DFT results

DFT (PBE) predicts that the Pb_In defect in hexagonal InN (5.56% Pb doping) has a lattice constant a of 3.593 Å, a c-axis length of 5.818 Å, a ⟨dNN⟩ (dopant site, 4-fold coordination) of 2.250 Å and a per-atom volume change ΔV/V0 of 1.208 %.
RPBE gives the Pb_Li defect in LiNaAg2O2 in C2/c (1-in-4 replacement) (remark: doubtful: it includes the strain energy of another functional's geometry) a substitution energy E_sub of 2.48 eV.
DFT (PBE) gives a 2D sheet of Bi3Sb3Se5S4 an electron affinity of 5.06 eV.
DFT (r2SCAN) gives the (11-20) surface of MgZn4S4Se in R3m (5.8 Å film) an electron affinity of 3.20 eV.
DFT (PBE) predicts that the neutral V_Y defect in Y3SiF5 in P-62m (27 atoms per supercell, pure elements as reference) (remark: doubtful: it includes the strain energy of another functional's geometry) has a formation energy E_f of 2.03 eV.
DFT (PBEsol) gives the Au_Mg defect in rutile MgF2 in P4_2/mnm (1-in-8 replacement) a lattice constant a of 4.675 Å, a c-axis length of 3.149 Å, a ⟨dNN⟩ (dopant site, 6-fold coordination) of 2.235 Å and a per-atom volume change ΔV/V0 of 5.248 %.
DFT (PBEsol) gives ZrSnGeSi3N8 in R3m a B0 of 221 GPa.
rev-vdW-DF2 predicts that a PtCoO2(11-20) slab in R-3m (4.3 Å thick) (remark: doubtful: it includes the strain energy of another functional's geometry) has a surface formation energy of 2.05 J m-2.